According to RPBE//rev-vdW-DF2, the reaction Al(CH3CH(CH2)CH3)2(hfac)* → Al(CH3CH(CH2)CH3)2* + hfac* on Al/Cu-terminated η2-CuAl(001) (axes b < c < a) (hfac: hexafluoroacetylacetonate) (remark: only an estimate, as no saddle converged) has an activation barrier from the adsorbed reactant of 1.33 eV and an energy of the transition state relative to the gas-phase reactant of 0.77 eV.